| Crystal | Symmetry | System | Theory | Remark | CQ(⁶³Cu) [MHz] |
|---|---|---|---|---|---|
| monoclinic hafnia | P21/c | Ba–Cu defect pair (Ba_Hf–Cu_i), charge +1, spin 1, about C1 symmetry, nucleus: Cu with 4 O at 1.90 to 1.93 Å and 2 Hf at 2.55 to 2.56 Å, part of the defect and with the most spin | PBEsol on HSE06 geometries | not checked against measurements | -10.5 |